Computed values

* monoclinic Ba2FeO4 [#12]: r2SCAN mass density 5.80 g/cm3, E_coh 5.21 eV per atom
* Cu4SiO4 [I-4m2]: HSE06 calculated direct band gap 2.99 eV
* orthorhombic VOF [#62]: r2SCAN mass density 4.03 g/cm3, E_hull (compound itself excluded from the hull) 27 meV per atom, E_coh 5.74 eV per atom; vs expt.: VOF (rutile, P42/mnm): density = 4.46 g/cm³ (directly observed density)
* triclinic Ba6PtI10 [#2]: r2SCAN+rVV10 mass density 4.83 g/cm3, E_hull (compound itself excluded from the hull) 143 meV per atom, E_coh 3.81 eV per atom
* monoclinic ordered KBr0.5Cl0.5 [#8]: HSEsol heat of formation -1.97 eV per atom
* TlTi2SbO6 [R3]: r2SCAN+rVV10 K0 39 GPa
* monoclinic Ca2ZrSi4O12 [#11]: r2SCAN net magnetic moment μ 0.00 μB per atom
* cubic Mn2HfSn [#225]: r2SCAN heat of formation -0.14 eV per atom